Calculated properties

bare Cu(111), reaction [C2F3O2]* + HfCp(NMe2)3 → NMe2* + [C2F3O2]Hf(C5H5)(NMe2)2* (HfCp(NMe2)3 = (cyclopentadienyl)tris(dimethylamido)hafnium) at a full inhibitor layer of CF3COOH (bound by CF3COOH → C2O2F3* + ½ H2; 6.1 per nm²), 1.48 nm² cell, gas at 10 Pa by transition-state theory on rev-vdW-DF2//r2SCAN+rVV10 (remark: not checked against measurements; a surface atom is drawn up, over an unknown barrier; an unconfirmed saddle; its electronic state is in doubt; with estimated vibrations) -> log10(k_−1/s⁻¹) for the reverse step at 250 °C 6.1
SiCl2CH2CHCH2* → CH2CHCH2* + SiCl2* on Si-terminated CoSi2(111) by optB88-vdW//rev-vdW-DF2 (remark: not checked against measurements) -> reaction energy at infinite separation of the adsorbed species 0.23 eV